First-principles data

[LDA] Ge₂SbGaTe₅ in P3m1, zinc incorporated on the gallium sublattice (ZnGa), 1 in 4: density of states N(E) averaged over approximately EF ± 0.4 eV = 0.338 states/eV per atom
[rev-vdW-DF2] platinum digermanide (PtGe₂), (100) slab, about 12 Å thick, with Pb for the outermost Ge: density of states N(E) averaged over approximately EF ± 0.2 eV = 0.527 states/eV per atom
[SevenNet-0 (machine-learned potential)] RuCuAl₄ in R-3m, neutral ruthenium monovacancy (VRu), 24-atom cell, from the pure elements: E_f = 1.1 eV
[HSE06@PBE] Mg₂PBr in R3m, (11-20) surface plane, 4.2 Å film: calculated lowest direct bandgap = 2.864 eV
[r²SCAN+D3(BJ)] CrB-type calcium monosilicide (remark: doubtful: the average over energy may be far from the value at the Fermi level itself, and can even change the other way): density of states N(E) averaged over approximately EF ± 0.4 eV = 0.352 states/eV per atom
[PBEsol] cadmium monoxide (CdO), (001) slab, about 12 Å thick, with Cu for the outermost Cd: mean nearest-neighbour (NN) spacing = 2.187 angstrom, distance between the outermost atomic planes = 9.105 angstrom, substituent–host nearest-neighbor distance in the film = 2.090 angstrom
[r²SCAN+D3(BJ)] Th2Cu in I4/mcm, (101) surface, 4.4 Å film (remark: doubtful: it includes the strain energy of another functional's geometry): specific surface energy = 1.5 J/m2
[PET-OMat-S (machine-learned potential)] InGa3Sb2As2 in Amm2: incompressibility = 48 GPa
[revPBE] Sn₂GeBi₃Sb₃Se₁₂, 2D form (remark: doubtful: it includes the strain energy of another functional's geometry): enthalpy of mixing from the two-dimensional end members GeBiSbSe₄ and SnBiSbSe₄ of the same structure type = -1.085 meV per atom
[PBE+D3(BJ)] ScSbSTe₂ in Cm: calculated band gap = 0.0 eV
[PET-OMat-S (machine-learned potential)] In2GaAlO6 in R3, neutral Ga-on-In antisite (site 1 of 2), 40-atom cell, from the pure elements: E_f = -0.5 eV
[PBE] ordered ZnTe₀.₂₅S₀.₂₅Se₀.₅ in Cm: me* = 0.10 m_e
[MACE-MPA-0 (machine-learned potential)] Li₃Cu₂Cl₅ in C2/m: incompressibility = 18 GPa
[PBE] Ta₂Nb₂TiC₅ in Cm, neutral niobium monovacancy (VNb) (site 2 of 2), 30-atom cell: density of states N(E) averaged over approximately EF ± 0.4 eV = 0.279 states/eV per atom
[PBEsol] CuNbO₃ in R-3c, (11-20) surface plane, 10.3 Å film: IP = 5.7 eV
[PET-OMat-S (machine-learned potential)] NbNi₂In in P4/mmm, (110) surface plane, 4.4 Å film: specific surface energy = 1.2 J/m2